Cs2Te3 [Immm], (100) surface, 6.6 Å film by DFT-PBEsol => WF 3.77 eV
trigonal Hf2 S1(11-20) slab [P-3m1], 6.8 Å thin film by DFT-HSE06 => WF 3.28 eV
Fe4 Sn6 Y1, (001) slab, thickness ≈ 9 Å, indices referred to the ordered cell, Si substituted for the outermost Sn by DFT-HSE06 (remark: doubtful) => WF 4.95 eV
hexagonal Al3 Co1 Nb2(10-10) slab [P6_3/mmc], 13.3 Å thin film by DFT-HSE06 => WF 3.96 eV
tetragonal Hf1 P2 Ti3(100) slab [I4mm], 7.2 Å thin film by SCAN+rVV10 => WF 3.85 eV
rhombohedral F6 Ra1 Rh1(11-20) slab [R-3m], 7.6 Å thin film by DFT-PBEsol => WF 6.88 eV
tetragonal Cu1 Pt2 Ti1(110) slab [P4/mmm], 4.6 Å thin film by r2SCAN+SOC => WF 4.75 eV
tetragonal Mg3 Rh4 V1(110) slab [P4/mmm], 10.8 Å thin film by DFT-r2SCAN => WF 4.32 eV
Hf2 S3 Ta1 Te3, Bi substitutional on Te (site 2 of 3) in a sheet, 1 out of 9 by HSE12s (remark: doubtful) => WF 4.58 eV
tetragonal Cl2 Co2 O4 Sr3(101) slab [I4/mmm], 11.4 Å thin film by DFT (LDA) => WF 4.04 eV
tetragonal Ca2 P3 Pd2 Pt2(100) slab [I-4m2], 8.2 Å thin film by optB88-vdW => WF 4.42 eV
B4 Ca1 Nb1, (11-20) slab, t ≈ 8 Å, outermost Ca atoms replaced with Mg by DFT-HSE06 => WF 4.42 eV
hexagonal Ba3 Ca1(11-20) slab [P-6m2], 8.4 Å thin film by HSEsol (remark: doubtful: a label or description may not fit the structure that was computed) => WF 2.37 eV
Sc2ZrN3 [Immm], (001) surface, 4.8 Å film by MS-B86bl => WF 1.99 eV
Fe5Co4 [I4/mmm], (110) surface, 11.9 Å film by DFT-PBEsol => WF 4.97 eV
VMo [Pm-3m], (110) surface, 10.7 Å film by DFT (LDA) => WF 4.52 eV
TiSbSe4, neutral Sb vacancy in a sheet, 36-atom cell by DFT-r2SCAN => WF 5.77 eV
monoclinic Au1 Pd3 Zn1(001) slab [C2/c], 9.0 Å thin film by BLYP => WF 4.76 eV
Ag2 Al1 Ba1, (11-20) slab, slab thickness of about 11 Å, surface indexed in the ordered cell by BLYP => WF 2.49 eV
NiAs-type CoS(10-10) slab, 11.4 Å thin film by DFT-PBEsol => WF 5.24 eV [measured: CoS (P63/mmc): work function 4.21 eV (powder, UPS)]
TiCu2 [Cmcm], (100) surface, 15.7 Å film by MS-PBEl => WF 4.75 eV
tetragonal Ca1 Co2 P2(100) slab [P4/nmm], 7.7 Å thin film by DFT-PBEsol => WF 3.93 eV
tetragonal Ag1 Cu1 Ga4(101) slab [P4/mmm], 10.2 Å thin film by r2SCAN+rVV10 => WF 4.41 eV
La2Ni2GeSi [P-6m2], (11-20) surface, 8.1 Å film by DFT-HSE06 => WF 3.60 eV
rhombohedral Cu2 Ir1 Sc4 Zn1(10-10) slab [R-3m], 5.3 Å thin film by r2SCAN+D3(BJ)-ATM => WF 3.42 eV
Mg2ZnO3, (001) film, about 13 Å thick ({100} on the underlying cubic axes), with Hg for the outermost Zn by BLYP (remark: doubtful) => WF 2.30 eV
trigonal Au2 Ga2 La1 Zn1(11-20) slab [P-3m1], 6.6 Å thin film by HSEsol => WF 4.04 eV
MgScAu2 [Fm-3m], (110) surface, 7.0 Å film by DFT-PBEsol => WF 3.82 eV
SrCa2Zn2 [I4/mmm], (100) surface, 9.8 Å film by TM => WF 2.78 eV
hexagonal Au5 Sc1(10-10) slab [P-62m], 4.3 Å thin film by DFT-HSE06 => WF 4.79 eV
CaCu8As4 [I4/m], (101) surface, 7.1 Å film by optPBE-vdW => WF 4.80 eV
WNi3 [P63/mmc], (10-10) surface, 8.7 Å film by DFT-HSE06 => WF 4.79 eV